{"compound": "PtSnS (platinum tin sulfide)", "space_group": "Pca2_1", "system": "(100) face, 9.2 Å film", "method": "HSE06", "mean distance to the nearest neighbour [Å]": 2.397, "distance between the film's outermost nuclei [Å]": 7.566, "shortest distance between two atoms [Å]": 2.317}
{"compound": "FrNa2AsS4", "space_group": "I-42m", "system": "(100) face, 3.6 Å film", "method": "HSE06", "mean distance to the nearest neighbour [Å]": 2.490, "distance between the film's outermost nuclei [Å]": 2.486, "shortest distance between two atoms [Å]": 2.180}
{"compound": "Heusler MnPd2Sn", "system": "(110) face, 8.9 Å film", "method": "r2SCAN", "mean distance to the nearest neighbour [Å]": 2.701, "distance between the film's outermost nuclei [Å]": 7.094, "shortest distance between two atoms [Å]": 2.653}
{"compound": "HfIrSn intermetallic", "system": "(110) slab, about 9 Å thick, with Pt for the outermost Ir", "method": "PBEsol", "mean distance to the nearest neighbour [Å]": 2.650, "height between the outermost atoms [Å]": 7.004, "distance from a replaced site to the nearest atom of the rest of the film [Å]": 2.629}